crystal & space group & system & method & remark & result \\
\hline
BaPt$_{3}$Si$_{2}$ & P6/mmm & on the lattice of BaPt3Ge2 & DFT (r2SCAN) & - & mean distance to the nearest neighbour 2.716 Å; mean distance from the Si site to its 6 nearest neighbours 2.563 Å \\
ordered Mg$_{0.5}$Hg$_{0.5}$S & R-3m & +1% biaxial strain in the (0001) plane & DFT (r2SCAN) & - & strain normal to the (0001) plane -0.297 % \\
Ti$_{3}$Ru & P4/mmm & - & DFT (r2SCAN) & - & energy of formation -0.40 eV per atom \\
BaVF$_{6}$ & R-3m & - & DFT (r2SCAN) & doubtful: the run may have ended in a false, metastable or unconverged electronic or spin state & lowest optical phonon at the zone centre (negative if imaginary) -724.4 cm⁻¹ \\
NbZn$_{2}$Al$_{3}$ & P4/mmm & - & PET-OMAD-S (machine-learned potential) & - & volume 15.7 Å³ per atom \\
ordered Zn$_{0.5}$Cd$_{0.5}$S & P-4m2 & - & DFT (r2SCAN) & doubtful & mean lattice thermal conductivity at 300 K 14.36 W/(m K) \\
CaLa2InN & P4/mmm & - & DFT (PBEsol) & - & elastic constant C33 106.4 GPa; elastic constant C44 44.77 GPa; Drude plasma energy (mean over directions) 2.282 eV; Drude plasma energy (in the basal plane) 2.328 eV; resistivity times mean free path, ρλ (mean over directions) 33.05 10⁻¹⁶ Ω m²; resistivity times mean free path, ρλ (in the basal plane) 32.66 10⁻¹⁶ Ω m² \\
CsBrF2 & Pnnm & +0.5% biaxial strain in the (010) plane & DFT (r2SCAN) & - & energy relative to the unstrained cell 0.091 meV/atom; mean in-plane stress, positive in tension 0.104 GPa \\
Ag$_{2}$PbSiTe$_{4}$ & I-42m & - & DFT (r2SCAN) & - & lowest optical phonon at the zone centre (negative if imaginary) 10.30 cm⁻¹ \\
Zn$_{4}$HgSTe$_{4}$ & R3m & - & MS0 & - & energy of formation -0.42 eV per atom \\
Y$_{2}$RhNi & P4/mmm & - & PET-OMat-S (machine-learned potential) & - & volume 19.8 Å³ per atom \\
ordered Mg$_{0.5}$Cd$_{0.5}$O & R3m & - & r2SCAN+D3(BJ) & - & volume 13.8 Å³ per atom \\